Crystal; Case; Functional; Remark; Result
reaction Ir(EtCp)(chd)* → Ir(EtCp)* + chd* on Ir(211); chd: 1,3-cyclohexadiene; harmonic transition-state theory on optB88-vdW//rev-vdW-DF2; "the same calculation in rev-vdW-DF2 missed its lab check on barriers; no saddle was found on the path"; "decadic logarithm of the forward rate coefficient in s⁻¹ at 200 °C 6.5; decadic logarithm of the forward rate coefficient in s⁻¹ at 300 °C 7.9; decadic logarithm of the forward rate coefficient in s⁻¹ at 400 °C 8.9; log10 of the backward rate constant in site⁻¹ s⁻¹ at 300 °C and unit coverages -5.4; log10 of the reaction probability per gas-surface collision at 300 °C 0.0"
the reaction CH3NH* → CH2NH* + H* on Ru(10-15); -; harmonic transition-state theory on r2SCAN+rVV10//rev-vdW-DF2; the same calculation in rev-vdW-DF2 missed its lab check on barriers; "decadic logarithm of the forward rate coefficient in s⁻¹ at 200 °C 9.1; decadic logarithm of the forward rate coefficient in s⁻¹ at 300 °C 9.8; decadic logarithm of the forward rate coefficient in s⁻¹ at 400 °C 10.2; log10 of the backward rate constant in site⁻¹ s⁻¹ at 300 °C and unit coverages 6.5"